[MACE-MPA-0+D3(BJ) (machine-learned potential)] hexagonal lanthanum(III) phosphate, neutral Cu in an interstitial position, 36-atom host supercell, chemical potentials taken from the elemental phases (remark: doubtful): formation energy = 2.67 eV